G0W0 from r2SCAN gives BaIn2Bi in Cmcm a G0W0 electron lifetime at 2 eV of 10.2 fs, a G₀W₀ IMFP for 2 eV electrons of 5.6 nm, a G₀W₀ IMFP for 5 eV electrons of 1.1 nm, a quasihole lifetime at 2 eV from one-shot GW of 5.5 fs and a G0W0 hole inelastic mean free path at 2 eV of 2.3 nm.

r2SCAN+rVV10 predicts that beta-silver aluminium oxide has a crystallographic density D_x of 5.50 g/cm3, an E_hull (compound itself excluded from the hull) of 103 meV per atom and an energy of cohesion of 5.27 eV atom⁻¹.

Boltzmann equation in r2SCAN+rVV10 predicts that TmCuMgS₃ in #160 (temperature: 300) has a r²SCAN+rVV10 κ_l,avg at T = 300 K of 4.8 W m⁻¹ K⁻¹, a smallest principal value of the lattice thermal conductivity tensor at 300 K from the Boltzmann transport equation with r²SCAN of 3.48 W m⁻¹ K⁻¹, an anisotropy factor κ_lat(max)/κ_lat(min) at T = 300 K from the BTE with the r2SCAN meta-GGA of 1.58, a mean relative spectral width of the phonon modes at 300 K from Boltzmann transport theory at the r²SCAN level of 2.58 % and a ratio of coherence conductivity κ_c to total lattice thermal conductivity κ_L at 300 K (BTE with the r2SCAN functional) of 3.21 %.

B3LYP gives CaGe₃Se₄ in #6 a calculated E_g of 1.85 eV.

HSE06 gives RhAsSe in #61 a calculated E_g of 1.22 eV.

r2SCAN predicts that a (011̄2) slab of β-lutetium orthoborate has a surface formation energy of 1.15 J m⁻².

HSEsol gives chalcopyrite CuBSe₂ a formation energy from the elements of -0.27 eV atom⁻¹.

r2SCAN predicts that TiWN₃ in #44 has a root-mean-square band velocity at E_F of 4.83 10⁵ m/s, a Drude plasma frequency for E ∥ a of 4.90 eV, a plasma frequency along the b axis of 3.97 eV and an unscreened plasma frequency along c of 2.32 eV.

r2SCAN gives K₃Na₂LiAsP₁₇ in #1 (temperature: 300) a lattice thermal conductivity along the most conductive direction at 300 K (BTE, r2SCAN) of 0.33 W m⁻¹ K⁻¹, a Tr(κ_L)/3 of the isotopically pure material at 300 K (BTE, r2SCAN functional) of 0.32 W m⁻¹ K⁻¹, a four-phonon contribution to the total scattering rate of heat-carrying phonons at 300 K (BTE, r2SCAN) of 25.9 %, a mean free path above which phonons carry half of the heat at 300 K (Boltzmann transport, r²SCAN) of 8.8 nm, a lattice thermal conductivity along the a axis at 300 K from the Boltzmann transport equation with r2SCAN of 0.31 W m⁻¹ K⁻¹ and a phonon thermal conductivity along b at 300 K from r²SCAN Boltzmann transport calculations of 0.33 W m⁻¹ K⁻¹.

r2SCAN predicts that a (101̄1) slab of Tb₂Fe₃Al in #194 has an electron work function of 2.97 eV.

r2SCAN+U gives BiCu2O4 in P2/m an average volume per atom of 14.1 Å³/atom.

r2SCAN gives BaIr2Be2 in Fddd a magnetic moment of 0.00 μB/atom.

r2SCAN+rVV10 gives PbBiTe₂ in #166 a Drude plasma frequency for E ∥ a of 7.18 eV, a plasma frequency along the b axis of 7.18 eV, an unscreened plasma frequency along c of 4.71 eV and a max. eigenvalue of the ω_p tensor of 7.18 eV.

r2SCAN predicts that Ba₂Mg₃F₁₀ in #12 has an average volume per atom of 13.2 Å³/atom.

r2SCAN+U gives Ruddlesden–Popper Sr₃V₂O₇ a crystallographic density D_x of 5.24 g/cm3 and an E_hull (compound itself excluded from the hull) of 7 meV per atom.

r2SCAN predicts that La₄Be₅B₁₁O₂₇F in #1 has an average volume per atom of 8.6 Å³/atom.

r2SCAN predicts that Cs2SnSb2 in Ibam has a rigidity modulus of 5 GPa and a Young's modulus of elasticity of 13 GPa.

r2SCAN gives Ta6Co16Si7 in Fm-3m a rigidity modulus of 141 GPa and a Young's modulus of elasticity of 355 GPa.

linear response in r2SCAN gives NiGaSi in #216 a dimensionless e-ph coupling constant of 0.43.

r2SCAN predicts that Pd₆ThO₈ in #225 has a crystallographic density D_x of 7.24 g/cm3, an E_hull (compound itself excluded from the hull) of 32 meV per atom and an energy of cohesion of 4.83 eV atom⁻¹.

Measurements on GaTeCl (phase not stated) find a density of 4.17 g/cm³. HSE06+D3 gives GaTeCl in Pbca a calculated smallest valence-to-conduction band separation at the same k-point of 3.46 eV, a crystallographic density D_x of 4.56 g/cm3 and an E_hull (compound itself excluded from the hull) of 20 meV per atom.

r2SCAN+rVV10 gives CdZnInSbTe₂ in #8 a rigidity modulus of 19 GPa and a Young's modulus of elasticity of 50 GPa.

r2SCANh predicts that Al11O15N in P1 (remark: without LO-TO splitting) has a highest optical phonon frequency at Γ of 946 cm-1.

r2SCAN gives Ba2SrPd2 in R-3 a formation energy from the elements of -0.52 eV atom⁻¹.